DFT results

Q: What does HSE06 give for a film, in (0001) orientation, of tellurium (~14 Å thick, outermost Te replaced by Se)?
A: The theoretical band gap is 0.00 eV.

Q: What does r2SCAN give for the (11-20) surface of Y2GaInN4 (R-3m) (6.7 Å film)?
A: The mean distance to the nearest neighbour is 2.101 Å, the distance between the film's outermost nuclei is 5.290 Å and the shortest distance between two atoms is 1.837 Å.

Q: What does LDA give for a Sb atom occupying a Mg lattice site in ZnMgSiGeO6 (R3) (1/4 substitution)?
A: The theoretical widest gap near the Fermi level is 2.041 eV and the theoretical gap between filled and empty levels is 0.000 eV.

Task: estimate the AM05 result for a (010)-oriented PbSi2Ge3 surface (Imm2) (18.4 Å thin film).
Answer: density of states within about 0.2 eV of the Fermi level 0.169 states/eV per atom

Q: What does LAK give for Gd3AlC (Pm-3m)?
A: The net magnetic moment is 4.24 μB/atom.

Q: What does r2SCAN give for a (11-20)-oriented Zr2CN surface (R-3m) (9.8 Å thin film)?
A: The mean distance to the nearest neighbour is 2.226 Å, the distance between the film's outermost nuclei is 8.155 Å and the shortest distance between two atoms is 2.169 Å.

Task: estimate the AM05 result for gahnite (zinc aluminate).
Answer: theoretical band gap 4.06 eV

Q: What does PET-MAD-S 1.6 (machine-learned potential) give for Ba5Al9 (R-3m)?
A: The elastic constant C44 is 30.30 GPa and the highest zone-centre vibration of the computed cell is 310.6 cm⁻¹.

Task: estimate the SevenNet-l3i5+D3(BJ) (machine-learned potential) result for a (10-11)-oriented ilmenite potassium metaantimonate surface (13.6 Å thin film).
Answer: surface energy 0.91 J/m2

Q: What does rSCAN give for the (001) surface of scheelite-type BaWO4 (I41/a) (6.5 Å film)?
A: The ionization energy is 7.23 eV.

Task: estimate the PBE result for a (010)-oriented tungsten diphosphide surface (Cmc2_1) (11.2 Å thin film).
Answer: work function 4.90 eV

Task: estimate the PBEsol result for a N atom occupying an O lattice site (next to 1 Hf and 1 Sn) in HfSnO4 (hafnium tin oxide) (Pmma) (6.25% N-doped) (remark: doubtful).
Answer: theoretical widest gap near the Fermi level 1.325 eV

Task: estimate the TPSS result for a N atom occupying a Se lattice site in SnZrS3Se (P3m1) (1/4 substitution).
Answer: theoretical widest gap near the Fermi level 0.445 eV and theoretical gap between filled and empty levels 0.445 eV

Task: estimate the PBE result for a neutral Ge-on-Si antisite (site 1 of 5) in SiGe (P1) (30-atom supercell, Si-rich conditions).
Answer: formation energy -0.04 eV

Task: estimate the PBEsol result for the (110) surface plane of Ag-Cu-In compound AgCuIn4 (Cmme) (4.7 Å thin film).
Answer: mean distance to the nearest neighbour 2.701 Å, distance between the film's outermost nuclei 3.322 Å and shortest distance between two atoms 2.405 Å

Q: What does PBEsol give for a sheet of BiI3?
A: The ionization energy is 6.49 eV.

Task: estimate the PBEsol result for neutral B in an interstitial position in WC-type niobium nitride (simulation box of 36 atoms).
Answer: largest shift of a host atom 0.075 Å

Q: What does PBE give for MgCdSnGeO6 (R3) (remark: doubtful: it includes the strain energy of another functional's geometry)?
A: The energy of mixing from MgCdSn2O6 and MgCdGe2O6 in the R3 structure is 11.81 meV/atom.

Q: What does PBEsol give for the (100) surface plane of GaAlSb2 (gallium aluminum antimonide) (P-4m2) (6.5 Å thin film)?
A: The mean distance to the nearest neighbour is 2.658 Å, the distance between the film's outermost nuclei is 4.886 Å and the shortest distance between two atoms is 2.642 Å.

Q: What does LDA give for a (11-20)-oriented VBC surface (P-6m2) (6.9 Å thin film)?
A: The work function is 5.22 eV.

Task: estimate the MACE-MPA-0+D3(BJ) (machine-learned potential) result for Cd2In3GaO8 (cadmium indium gallium oxide) (R-3m).
Answer: formation energy -1.70 eV/atom

Task: estimate the PBEsol result for an atomically thin sheet of InSb3Se3TeS2 (remark: doubtful).
Answer: ionization energy 5.34 eV

Q: What does LDA give for the (001) surface of PdNiGeSi (P21/m) (12.0 Å film)?
A: The theoretical band gap is 0.00 eV.

Task: estimate the PBEsol+D3(BJ) result for a neutral Se vacancy (next to 2 Bi and 4 Sb) in a sheet of BiSb3Se3Te3 (simulation box of 20 atoms) (remark: doubtful).
Answer: ionization energy 4.42 eV

Q: What does PBEsol give for a film, in (110) orientation, of titanium dioxide (~12 Å thick)?
A: The lattice constant a is 5.331 Å, the lattice constant b is 9.552 Å, the mean distance to the nearest neighbour is 1.864 Å and the height between the outermost atoms is 10.96 Å.

Q: What does HSE06@PBE give for In2AlGaO6 (indium aluminum gallium oxide) (R3)?
A: The theoretical widest gap near the Fermi level is 3.482 eV and the theoretical gap between filled and empty levels is 3.482 eV.

Q: What does optB86b-vdW give for B2TaNbO8 (I-4m2) (remark: doubtful: it includes the strain energy of another functional's geometry)?
A: The energy of mixing from BNbO4 and BTaO4 in the I41/amd structure is 0.025 meV/atom.

Q: What does PBE give for AlN (F-43m)?
A: The theoretical band gap is 3.32 eV.
When AlN (F-43m) is measured, the band gap is 5.34 eV (zincblende).

Q: What does PBEsol give for a (11-20)-oriented cadmium silicon phosphide surface (R3m) (5.9 Å thin film)?
A: The mean distance to the nearest neighbour is 2.283 Å, the distance between the film's outermost nuclei is 4.786 Å and the shortest distance between two atoms is 2.167 Å.

Q: What does vdW-DF2 give for a Sb atom occupying a S lattice site in 1T-titanium disulfide (P-3m1) (+1.5% biaxial strain in the (0001) plane, 1/18 doping)?
A: The density of states within about 0.4 eV of the Fermi level is 0.378 states/eV per atom.

Task: estimate the rev-vdW-DF2 result for the (110) surface plane of RuCoNiGe6 (ruthenium cobalt nickel germanide) (Imm2) (13.1 Å thin film).
Answer: work function 4.48 eV

Task: estimate the PBEsol result for a (11-20)-oriented In3PAsSb surface (P3m1) (4.4 Å thin film).
Answer: electron affinity 3.64 eV